Simulation summary

DFT (PBEsol) gives MgCd3S2Te2 (Amm2) a transverse speed of sound in a polycrystal of 1.729 km/s and an elastic Debye temperature of 189.3 K. HSE06 hybrid DFT predicts that Zn2Al (Cmcm) has a calculated band gap of 0.0 eV. r2SCAN meta-GGA gives MgCdPd3Si (R3m) (+1.6% uniaxial strain along [1-100], other dimensions held) a lowest optical phonon at the zone centre (negative if imaginary) of -43.70 cm⁻¹. HISS gives YNiB2 (Amm2) (at 6 GPa) a calculated band gap of 0.0 eV. MACE-MPA-0 (machine-learned potential) predicts that SrGaSi (Pmmm) has an energy of formation of -0.5 eV/atom. r2SCAN meta-GGA gives Ca2La4CoNi3 (Cm) (-1% biaxial strain in the (001) plane) a lowest optical phonon at the zone centre (negative if imaginary) of 44.21 cm⁻¹. r2SCAN meta-GGA predicts that chalcopyrite GaAlAs2 has a calculated smallest direct gap of 1.788 eV. PET-OMat-S+D3(BJ) (machine-learned potential) gives Be2CdHgS4 (I-4) a lowest optical phonon at the zone centre (negative if imaginary) of 58.46 cm⁻¹, a mean lattice thermal conductivity at 300 K of 3.766 W/(m K), a lattice thermal conductivity across the c axis at 300 K of 4.051 W/(m K), a lattice thermal conductivity along the c axis at 300 K of 3.196 W/(m K) and a mean lattice thermal conductivity at 300 K with a single isotope of each element of 3.836 W/(m K). rVV10 predicts that Cu2VTe2S2 (Cmm2) has an energy of formation of -0.4 eV/atom. r2SCAN meta-GGA gives Sc5SbP4 (Immm) a volume of 20 Å³/atom. r2SCAN+rVV10 predicts that CaB2SnO6 (R-3c) has an energy of formation of -2.7 eV/atom. DFT (PBEsol) predicts that Na4InI5 (Immm) has a hole mass (harmonic mean over directions) of 0.467 m_e, a shear modulus (Hill average) of 8.11 GPa, a Young's modulus (Hill average) of 21.00 GPa, a Poisson's ratio (Hill average) of 0.294 and a longitudinal speed of sound in a polycrystal of 2.621 km/s. vdW-DF3-opt2 predicts that MgCd4S5 (I-4) has a volume of 25 Å³/atom. HISS gives PNO2F6 (Cmmm) (at 1 GPa) a calculated smallest direct gap of 6.623 eV. GFN1-xTB (tight binding) predicts that YPd7 (Fm-3m) has a shear modulus (Hill average) of 32.16 GPa, a Young's modulus (Hill average) of 88.91 GPa, an elastic constant C11 of 149.4 GPa, an elastic constant C12 of 114.4 GPa, an elastic constant C44 of 48.27 GPa and a Poisson's ratio (Hill average) of 0.382. PET-OMat-S (machine-learned potential) predicts that LaZr3 (P-6m2) (remark: without LO-TO splitting) has a top optical phonon of 159 cm-1. DFT (PBEsol) predicts that CsRbH2Br4 (I422) (on the lattice of CsRbH2Cl4) (remark: without LO-TO splitting) has a top optical phonon of 1099 cm-1. vdW-DF-cx gives copper monoxide (P4_2/mmc) (+4.5% biaxial strain in the (100) plane, other dimensions held) a lowest optical phonon at the zone centre (negative if imaginary) of 149.0 cm⁻¹. rVV10 gives Zr2SSeTe2 (P3m1) a bulk modulus of 34 GPa. PET-OMAD-S+D3(BJ) (machine-learned potential) predicts that In2TeSe (P-6m2) has an elastic constant C44 of 14.24 GPa and a Poisson's ratio (Hill average) of 0.278. PBEsol+SOC gives PdFeOTe (P4/nmm) (at 4.5 GPa) a density of states within about 0.2 eV of the Fermi level of 0.788 states/eV per atom, a largest spin moment on one atom of 2.724 μB and a largest orbital moment on one atom, in size of 0.033 μB. HSEsol predicts that La4Mg3Ga (R-3m) has a density of states within about 0.2 eV of the Fermi level of 0.848 states/eV per atom. HISS gives MgY2SiN4 (I-42m) a calculated band gap of 3.1 eV. DFT-LDA predicts that Mg2ZnSSe2 (Imm2) has a calculated band gap of 2.0 eV. PET-MAD-S 1.6 (machine-learned potential) gives Cd5HgSSe5 (R3) an elastic constant C44 of 11.94 GPa, a Poisson's ratio (Hill average) of 0.367, a longitudinal speed of sound in a polycrystal of 3.434 km/s, a transverse speed of sound in a polycrystal of 1.573 km/s and an elastic Debye temperature of 173.0 K. r2SCAN meta-GGA gives Zr2CdC (P63/mmc) a density of 6.929 g/cm³, a mean distance to the nearest neighbour of 2.525 Å, a lattice constant a of 3.332 Å, a lattice constant c of 15.30 Å and a mean distance from the Cd site to its 12 nearest neighbours of 3.271 Å. AM05 predicts that HfNbMo2N4 (P2/m) (on the lattice of HfZrMo2N4) has a density of states within about 0.2 eV of the Fermi level of 0.428 states/eV per atom. vdW-DF3-opt2 gives Pd2CuIn (P4/mmm) a density of states within about 0.2 eV of the Fermi level of 0.222 states/eV per atom, a mean Fermi velocity of 6.336 10⁵ m/s, a Drude plasma energy (mean over directions) of 4.824 eV, a Drude plasma energy (in the basal plane) of 4.227 eV, a Drude plasma energy (along c) of 5.839 eV and a resistivity times mean free path, ρλ (mean over directions) of 18.04 10⁻¹⁶ Ω m². DFT (PBEsol) gives GaAu2Cu9 (P-3m1) an elastic constant C33 of 255.6 GPa, an elastic constant C44 of 42.31 GPa, a Poisson's ratio (Hill average) of 0.369, a longitudinal speed of sound in a polycrystal of 4.464 km/s, a transverse speed of sound in a polycrystal of 2.034 km/s and an elastic Debye temperature of 293.4 K. r2SCAN meta-GGA gives Mg4SSe2Te (Pmm2) a lowest optical phonon at the zone centre (negative if imaginary) of 53.36 cm⁻¹. r2SCAN meta-GGA gives BeZn3Te4 (P-43m) (+3% biaxial strain in the (001) plane, other dimensions held) a calculated band gap of 1.9 eV. r2SCAN meta-GGA predicts that PdCu2Sn2 (P-6m2) has an energy of formation of -0.1 eV/atom.